InClF2 in Cmcm by G0W0@r2SCAN (with r2SCAN's spin-orbit coupling added) → smallest direct bandgap in single-shot GW (G₀W₀) with spin–orbit effects 5.31 eV, calculated Eg,dir − Eg (G0W0+SOC) 0.00 eV